Computed values

F5K2MoO (I4mm); rMGGAC; largest on-site spin moment: 0.905 μ_B
AlAs4In7P4 (Cm), Sb_P (site 2 of 4), 1 in 12; PBEsol; substitutional energy: 0.5 eV
FeSSe (P2/m); mBEEF; atomic volume: 15 Å³/atom
Ag3Cu4 (I4/mmm), (100) facet, 5.7 Å film; LDA (remark: doubtful: the cells may differ in a second way, such as a distortion that only some of them made, so their differences needn't come from the stated change); workfunction: 4.5 eV
Cd3S2Se (Fdd2), Sb_Se, 1 in 4; HSE06 (remark: doubtful: it includes the strain energy of another functional's geometry); substitutional energy: 2.8 eV
AsBiSe (Pnma), (110) facet, 5.2 Å film; r²SCAN+D3(BJ)-ATM+SOC; calculated minimum direct band gap: 0.929 eV
pyrite-type N2Sn; optB86b-vdW (remark: doubtful: it includes the strain energy of another functional's geometry); formation energy from the elements: 0.2 eV/atom
Ti2Co2NiSi4 (P-3m1), (11-20) surface, 5.7 Å film; HISS; calculated Eg: 0.0 eV
MgPdSrZn (R3m); r2SCAN; density of electronic states g(E) within roughly 0.4 eV on either side of the Fermi level: 0.474 states/eV per atom
Ge4Nb3Ti3 (C2), Ga_Ge (site 2 of 3), 1 in 12; PET-OMAD-S (machine-learned potential); substitutional energy: 0.4 eV
Zn2InSb2 (P-3m1); SevenNet-0 (machine-learned potential); frequency of the lowest Γ-point optical mode (negative values denote imaginary frequencies): 20.84 cm-1
Al3InN8Sc4 (R3m); PBEsol; Hill-averaged shear modulus GH: 154.6 GPa; Young's modulus (Voigt–Reuss–Hill average): 376.2 GPa; elastic constant C11: 437.6 GPa; elastic constant C12: 127.6 GPa